Simulation summary

At the PET-OMat-S+D3(BJ) (machine-learned potential) level, I substituting for S (site 1 of 3) in Zr2S3Se (P3m1) (1 in 12) shows a substitutional energy of 0.43 eV.